Calculated properties

At the r²SCAN level, cubic Laves phase YbFe2 (space group Fd-3m) shows a formation energy from the elements of 0.16 eV per atom.

At the r²SCAN level, Mg2CoGa3 (space group Cmcm) shows a formation energy from the elements of -0.18 eV per atom.

According to r²SCAN, Ga3VTi5 (space group P63/mcm) has a formation energy from the elements of -0.43 eV per atom.

According to r2SCAN+rVV10, KCmGeS4 (space group P21) has a formation energy from the elements of -1.42 eV per atom.

At the r²SCAN level, Zn2Sr3 (space group R-3c) shows a formation energy from the elements of -0.10 eV per atom.

According to r²SCAN, Rh2NiSr4C5 (space group C2/m) has a formation energy from the elements of -0.23 eV per atom.

At the r²SCAN level, HfNaAsSe (space group R3m) shows a formation energy from the elements of -1.23 eV per atom.

At the r2SCAN+U level, UNaRb2Br6 (space group P21/c) shows a formation energy from the elements of -1.91 eV per atom.

According to r2SCAN+rVV10, TlNaRb2Cl4 (space group P2/m) has a formation energy from the elements of -1.93 eV per atom.

At the r2SCAN+U level, LaCrP2O8 (space group P-3) shows a formation energy from the elements of -2.91 eV per atom.

According to r²SCAN, Tm2HoRb3O6 (space group C2/m) has a formation energy from the elements of -3.02 eV per atom.

At the r²SCAN level, Ga2ZnSe2S2 (space group P1) shows a formation energy from the elements of -0.83 eV per atom.